Crystal  System  Functional  Remark  Doping energy per Ce atom, fluorite CeO2 source and m-ZrO2 sink [eV per Ce]  Doping-induced shift of the dopant-side vacuum level relative to the far-side vacuum level [eV]
freestanding (100)-oriented ZrO2 thin film 6 cation layers thick, cut from the ferroelectric orthorhombic Pca2_1 phase  polar c axis, 1×2 lateral cell of 51 Å², no passivation, 1 substitutional Ce on Zr in the first cation layer  PBEsol on r2SCAN+rVV10 geometries  not checked against measurements  -0.280  -0.20